DFT results

* Ge2Si [P3m1], (11-20) surface, 7.9 Å film, hydrogen-capped: PBE (remark: doubtful: it includes the strain energy of another functional's geometry) excess energy per unit surface area vs. the bulk and free H$_{2}$ molecules 0.253 J/m2
* B2AsSb [R3m], neutral As vacancy, 28-atom cell: HSE06+D3(BJ) computed HOMO-LUMO gap 0.000 eV, net spin magnetization integrated over the cell 1 μ_B, largest on-site spin moment 0.205 μ_B
* (001)-oriented anatase-type O$_{2}$Zr surface, 8.1 Å thick film: PW91 E$_{vac}$ − E$_{VBM}$ 6.0 eV
* Ge$_{4}$SeSnTe$_{4}$ [No. 8], neutral $\mathrm{V_{Te}}$ (site 4 of 4), 30-atom cell, chemical potentials of the pure elements: rev-vdW-DF2 E$_{f}$ 2.3 eV
* (11$\bar{2}$0)-oriented CaF$_{2}$HfO$_{2}$ surface [No. 160], 3.7 Å thick film: PBEsol E$_{vac}$ − E$_{VBM}$ 5.9 eV
* NbO$_{5}$Ta [No. 6], neutral $\mathrm{V_{O}}$ (next to 1 Nb and 2 Ta), 28-atom cell, chemical potentials of the pure elements: SevenNet-l3i5 (machine-learned potential) E$_{f}$ 5.4 eV
* CSi$_{3}$ [No. 156]: PBEsol mean atomic volume 15 Å³/atom
* AuBr$_{3}$Cs perovskite [No. 139], neutral $\mathrm{V_{Cs}}$, cell size N$_{atoms}$ = 30: PBE mean radial displacement of the defect's first coordination shell (positive outward) 0.058 Å, largest displacement magnitude among host-lattice atoms 0.146 Å
* (10$\bar{1}$0)-oriented MgTe surface [No. 186], 7.9 Å thick film: PBEsol EA 3.7 eV
* HfO$_{4}$Sn [No. 141]: AM05 (remark: doubtful: it includes the strain energy of another functional's geometry) E$_{f}$ -2.3 eV atom⁻¹
* Nb2WVO8 [Cmm2], (010) surface, 3.4 Å film: PBEsol (remark: not the ground state) density of electronic states g(E) within roughly 0.2 eV on either side of the Fermi level 0.364 states/eV per atom, spin polarisation near the Fermi level 36.07 %, largest on-site spin moment 1.769 μ_B
* Al$_{2}$Co [No. 164]: PBEsol E$_{f}$ -0.2 eV atom⁻¹
* InO$_{3}$Sc [No. 161]: PBEsol effective mass of electrons 0.39 m_0
* (001)-oriented B1 CsI surface, 7.6 Å thick film: r2SCAN E$_{vac}$ − E$_{VBM}$ 5.7 eV; vs measured: CsI (Pm-3m): ionisation energy = 6.45 eV (photoelectric threshold)
* Sn3GeO8 [P2], Sb substituting for Sn (site 2 of 3), 1 in 6: LDA substitution energy E$_{sub}$ 2.2 eV
* Ge$_{2}$S$_{4}$SeSn$_{2}$Te$_{3}$, ultrathin sheet: PET-MAD-S 1.6 (machine-learned potential) ΔE$_{mix}$ vs. isostructural 2D SnGeS$_{2}$Se$_{2}$ and 2D SnGeS$_{2}$Te$_{2}$ 4.687 meV/atom
* ordered Ga$_{0.25}$Al$_{0.75}$ [No. 12]: PBE density of electronic states g(E) within roughly 0.2 eV on either side of the Fermi level 0.409 states/eV per atom
* alpha-AgCuO$_{4}$P, neutral $\mathrm{Ag_{P}}$, cell size N$_{atoms}$ = 28: r2SCAN net spin magnetization integrated over the cell 0.025 μ_B, largest on-site spin moment 0.013 μ_B
* Cd5HgS6 [Pm]: PBEsol average distance from Cd to its 4 nearest neighbors 2.526 Å
* SbTe [No. 164]: PW91 computed bandgap 0.0 eV
* (11$\bar{2}$0)-oriented ordered Mg$_{0.5}$Zn$_{0.5}$Te surface [No. 156], 13.4 Å thick film: PET-MAD-S 1.6 (machine-learned potential) surface energy γ 0.3 J/m2
* (010)-oriented InSe surface [No. 58], 5.6 Å thick film: PET-MAD-S 1.6 (machine-learned potential) surface energy γ 0.6 J/m2
* S$_{2}$Se$_{2}$WZr [No. 156], $\mathrm{Cl_{S}}$ (next to 3 Zr), dopant: Cl, 12.5%: LAK (remark: doubtful) density of electronic states g(E) within roughly 0.4 eV on either side of the Fermi level 0.270 states/eV per atom
* ordered GeTe$_{0.25}$Se$_{0.75}$ [No. 160], $\mathrm{Bi_{Te}}$, sublattice concentration 1/4: WC (remark: doubtful: it includes the strain energy of another functional's geometry) substitution energy E$_{sub}$ 1.1 eV